Simulation summary

With r2SCAN, we obtain for LuV6Sn6 (P6/mmm) a G of 87.2 GPa, a tensile modulus of 214 GPa, a Poisson coefficient of 0.23, a density ρ of 8.35 g/cc, a bulk modulus under hydrostatic loading of 130 GPa and a universal elastic anisotropy (AU) of 0.06.

With r2SCAN+rVV10, we obtain for monoclinic La6Sb2PSe3 (No. 12) a G of 37.9 GPa, a tensile modulus of 95.8 GPa, a Poisson coefficient of 0.26, a density ρ of 6.15 g/cc, a bulk modulus under hydrostatic loading of 67.7 GPa and a universal elastic anisotropy (AU) of 1.6.

With r2SCAN, we obtain for rhombohedral Fe4Co8Al3Si (No. 166) a G of 122 GPa, a tensile modulus of 308 GPa, a Poisson coefficient of 0.26, a density ρ of 7.43 g/cc, a bulk modulus under hydrostatic loading of 212 GPa and a universal elastic anisotropy (AU) of 0.64.

With r2SCAN, we obtain for HfTi5Fe6 (Cmmm) a G of 112 GPa, a tensile modulus of 283 GPa, a Poisson coefficient of 0.26, a density ρ of 7.94 g/cc, a bulk modulus under hydrostatic loading of 200 GPa and a universal elastic anisotropy (AU) of 0.37.